monoclinic ZrO2 (P21/c), Sb on Zr's site, charge +1 / HSE06 (partly with r2SCAN force constants) + T-matrix (remark: not checked against measurements; the defect's scattering is probably a little low; a charged defect's resonance can depend on the cell's size; the host's anharmonic force constants fit less well than usual) / lowest resonance frequency in phonon scattering from the phase shifts, including broad resonances: 6.5 THz
the gas-phase ion-pair formation e⁻ + Pd(NH2)(hfac) → Pd(hfac)⁺ + NH2⁻ + e⁻, hfac: hexafluoroacetylacetonato / ωB97M-V//ωB97X-D3(BJ) (remark: not checked against measurements) / Eth (thermochemical, 0 K): 10.17 eV
NiCp(NO) adsorbed on Al/Ni-terminated NiAl(110) precovered with 22.4 Ni per nm², simulation cell of 0.94 nm² in the surface plane / rev-vdW-DF2 (remark: the surface itself rearranges; the layer rearranges into a higher form than its reference, and a lower one may exist; an adsorbed state may be short-lived) / nearest-neighbour distance from adsorbate Ni to surface Ni: 2.39 Å / minimum adsorbate–surface C–Ni distance: 1.98 Å / minimum adsorbate–surface N–Ni distance: 1.75 Å / maximum Ni–C bond distance in the adsorbate: 2.17 Å / longest C-C bond length in the adsorbate: 1.47 Å / nickel–nitrogen bond length in the adsorbate: 1.80 Å
amorphous mixed oxide of indium, gallium and zinc in the atomic proportions 10:1:1, O atom (bonded to 3 In; 3.05 Å from the defect) at an O vacancy holding one H (charge +1; as H on metal; the missing O was bonded to 3 In and 1 Ga; nearest metals Ga at 1.9 Å, In at 2.3 Å, In at 2.5 Å, In at 2.8 Å and In at 3.5 Å) / r2SCAN (remark: not checked against measurements; a learned potential made the glass; without the cell's charged background, about 0.2 eV higher per unit of positive charge; with the core hole its sign may differ) / O 1s binding energy shift without final-state effects, relative to the O average in the defect-free film: -0.01 eV / ΔEB(O 1s, initial state) with respect to the same site in the defect-free cell: 0.29 eV
rutile TiO2 with 3 V for Ti and 1 Li for Ti in 16 formula units, lowest arrangement found, stress-free, space group P1 / DD-PBE0 on r2SCAN+rVV10 geometries (remark: not checked against measurements) / calculated bandgap: 2.55 eV
amorphous InGaZnO4, reaction Ga-O + CH3OH → Ga-OCH3 + H-O of one molecule with one Ga-O bond, at one 1.84 Å bond picked for a low transition state, with the attacked Ga bonded to 4 O, and the leaving O to 3 Ga at angles of 114° and 152° to the bond / PBE0-D3(BJ) on r2SCAN+rVV10 geometries (remark: a learned potential made the glass; the attacked bond doesn't fully break) / calculated Γ-point band gap of the product supercell: 3.38 eV
amorphous Ga-Zn mixed oxide with a molar Ga-to-Zn ratio of 1:1, O atom (bonded to 2 Ga and 1 Zn; 2.20 Å from the defect) at an O vacancy holding one H (charge -1; as H on metal; the missing O was bonded to 2 Ga and 2 Zn; nearest metals Ga at 1.1 Å, Ga at 1.7 Å, Zn at 2.3 Å, Zn at 2.4 Å and Zn at 3.5 Å) / r2SCAN (remark: not checked against measurements; a learned potential made the glass; metals trap two of the electrons; without the cell's charged background, about 0.2 eV higher per unit of positive charge; with the core hole its sign may differ) / O 1s binding energy shift without final-state effects, relative to the O average in the defect-free film: 0.06 eV / ΔEB(O 1s, initial state) with respect to the same site in the defect-free cell: 0.26 eV
rhombohedral lithium metaniobate (R3c, no. 161), gadolinium-on-niobium substitution / DD-RSH-CAM (remark: 4f levels left out) / trap level Et − Ev (2-/4+): 2.23 eV / trap depth Ec − Et (2-/4+): 3.96 eV